Simulation summary

rhombohedral calcium magnesium gallium phosphide (CaMgGaP2) (R-3m) by r²SCAN+rVV10 with independent particles and r²SCAN+rVV10's gap -> IPA optical dielectric constant 9.75, polarization-dependent absorption edge shift 0.88 eV
monoclinic Hg3GeF6 (P2/m) by an independent-particle absorption spectrum (r²SCAN, shifted to HSE06's gap) -> IPA optical dielectric constant 5.25, computed absorption onset relative to the band gap 0.49 eV
orthorhombic NaCuCO3 (Pnma) by r²SCAN+rVV10 with independent particles and HSE06's gap -> IPA optical dielectric constant 3.40, Abbe number 15.7, polarization-dependent absorption edge shift 1.27 eV, photovoltaic efficiency limit for an absorber thickness of 500 nm 0.9 %, absorption coefficient at 589 nm 0.00 per μm
KGeSiH (P-3m1) by r²SCAN with independent particles and r²SCAN's gap -> IPA optical dielectric constant 8.30, polarization-dependent absorption edge shift 0.40 eV
HfTi2Se2S4 (Cm) by an independent-particle absorption spectrum (r²SCAN+D4, shifted to HSE06's gap) -> IPA optical dielectric constant 12.99, polarization-dependent absorption edge shift 0.43 eV, absorption coefficient at 1550 nm 0.00 per μm, computed absorption onset relative to the band gap 0.22 eV
Ca2PI (R-3m) by r²SCAN+rVV10 with independent particles and HSE06's gap -> IPA optical dielectric constant 5.51, polarization-dependent absorption edge shift 0.14 eV, photovoltaic efficiency limit for an absorber thickness of 500 nm 7.6 %, absorption coefficient at 589 nm 0.00 per μm
rhombohedral AsPS3 (R3m) by r²SCAN+rVV10 with independent particles and HSE06's gap -> IPA optical dielectric constant 24.42, polarization-dependent absorption edge shift 0.00 eV, absorption coefficient at 589 nm 52.57 per μm
K2S (Pnma) by r²SCAN+rVV10 with independent particles and HSE06's gap -> IPA optical dielectric constant 3.34, Abbe number 16.1, polarization-dependent absorption edge shift 0.19 eV, absorption coefficient at 589 nm 0.00 per μm
orthorhombic lutetium actinium sulfide (LuAcS3) (Pnma) by an independent-particle absorption spectrum (r²SCAN, shifted to HSE06's gap) -> IPA optical dielectric constant 6.36, long-wavelength birefringence in the independent-particle approximation 0.039, independent-particle refractive index in the long-wavelength limit 2.52, polarization-dependent absorption edge shift 0.18 eV, computed absorption onset relative to the band gap 1.47 eV
monoclinic antimony telluroiodide (C2/m) by r²SCAN+rVV10 with independent particles and r²SCAN+rVV10's gap -> IPA optical dielectric constant 12.76, polarization-dependent absorption edge shift 0.20 eV
rhombohedral calcium nitride bromide (R-3m) by r²SCAN with independent particles and HSE06's gap -> IPA optical dielectric constant 4.38, Abbe number 16.9, polarization-dependent absorption edge shift 0.07 eV, absorption coefficient at 589 nm 0.00 per μm
tetragonal copper gallium chloride (CuGaCl4) (P-42c) by r²SCAN+rVV10 with independent particles and HSE06's gap -> IPA optical dielectric constant 3.26, Abbe number 32.8, polarization-dependent absorption edge shift 0.02 eV, absorption coefficient at 589 nm 0.00 per μm